Computed values

| compound | symmetry | case | theory | remark | result |
|---|---|---|---|---|---|
| TaNiB2 (tantalum nickel boride) | Pnma | - | DFT (r2SCAN) | - | compression modulus 302 GPa |
| Ca4Bi2O9 (calcium bismuth oxide) | P-3c1 | - | hybrid DFT (HSE06) | - | calculated smallest valence-to-conduction band separation at the same k-point 3.39 eV; calculated fundamental gap including spin–orbit effects 3.34 eV; crystal density 5.56 g/cm3; energy relative to the most stable decomposition products -34 meV per atom |
| MnVO4 (manganese vanadium oxide) | Imma | - | r²SCAN+U | - | compression modulus 129 GPa |
| LiZn2GaSe4 (lithium zinc gallium selenide) | I-42m | - | G0W0@r²SCAN (with r²SCAN's spin-orbit coupling added) | - | calculated min. direct gap (G0W0, incl. SOC) 3.08 eV; calculated difference between the direct and fundamental band gaps (G0W0+SOC) 0.00 eV |
| Fe2 O5 Te1 | P21/c | - | r²SCAN+U with the gap of HSE06, with independent particles | - | optical constant k of the film at 365 nm 0.05; n_film(365 nm) 2.71 |
| Y4Al2O (yttrium aluminum oxide) | I4/mmm | temperature: 300, grain: 20, mass of: O, mass: 1.0 | Boltzmann equation in r²SCAN, with O's mass set to 1 | without scattering by electrons; metallic, and in good metals electrons carry most of the heat; the lattice part leaves out scattering by electrons, so may be too high | phonon thermal conductivity along the b axis at T = 300 K from r²SCAN Boltzmann transport calculations with the mass of one atomic species modified 4.49 W/m·K; κL along c at 300 K (r2SCAN BTE, mass of one atomic species changed) 1.67 W/m·K; mean phonon thermal conductivity κph for 20 nm grains at 300 K from the Boltzmann transport equation with r2SCAN force constants and an altered mass for one atomic species 1.39 W/m·K |
| As1 Cd1 P1 Si1 | I212121 | - | r²SCAN+rVV10 | - | highest principal lattice thermal conductivity (LTC) at 300 K from an r2SCAN phonon BTE calculation 9.14 W/m·K |
| Sr2Cu2ThSe5 (strontium copper thorium selenide) | C2/m | - | derived from AMSET without the carriers' screening of phonons (r²SCAN's bands fitted to HSE06's, with spin-orbit coupling), and from the phonons' Boltzmann equation (r²SCAN+rVV10) | - | dimensionless figure of merit at 600 K, optimized over hole concentration, with the phonon thermal conductivity scaled from 300 K 0.314 |
| ZnAlSbTe | R3m | - | derived from AMSET without the carriers' screening of phonons (r²SCAN's bands fitted to HSE06's, with spin-orbit coupling), and from the phonons' Boltzmann equation (r²SCAN+rVV10) | - | dimensionless figure of merit at 600 K, optimized over hole concentration, with the phonon thermal conductivity scaled from 300 K 0.137 |
| Cu1 O10 P2 Ti2 | P21/c | - | r²SCAN+U | with a line 94% as strong at 670 cm⁻¹ | frequency of the most intense infrared-active mode 1047 cm-1 |
| BaZn | Pnma | - | DFT (r2SCAN) | - | calculated VBM–CBM gap 0.00 eV |
| CuCo4InTe8 (copper cobalt indium telluride) | F-43m | - | hybrid DFT (HSE06) | - | mean free path above which phonons carry half of the heat at 300 K (Boltzmann transport, HSE06) 99.4 nm; fraction of the scattering of heat-carrying phonons arising from four-phonon (4ph) processes in an HSE06 Boltzmann transport calculation at 300 K 5.9 % |